DFT results

1. MnZrSi2 (space group Immm, no. 71): r2SCAN meta-GGA colour CIELAB (L*) 75, colour CIELAB (a*) 0.00, colour CIELAB (b*) 2, colour CIELAB (C*) 2
2. Ag2Zr (space group I4/mmm, no. 139): r2SCAN meta-GGA colour CIELAB (L*) 79, colour CIELAB (a*) -1, colour CIELAB (b*) 7, colour CIELAB (C*) 7